1. pristine monoclinic ZrO2(-111), surface Zr atom (bonded to 6 O, and to N of the adsorbate; 1.4 Å below the adsorbate-free surface's top heavy atom; one of 2 alike) beside intact adsorbed N2H4, coverage 0.75 per nm²: r2SCAN ΔSCF on r2SCAN+rVV10 geometries (remark: its lab check passed, but had no case like this; less sure for a transition metal in a compound) core-level Zr 3d5/2 binding-energy shift (relative to the substrate's own line) 0.02 eV, initial-state part of the Zr 3d5/2 shift (relative to the substrate's own line) -0.04 eV, final-state (screening) part of the Zr 3d5/2 shift (relative to the substrate's own line) 0.06 eV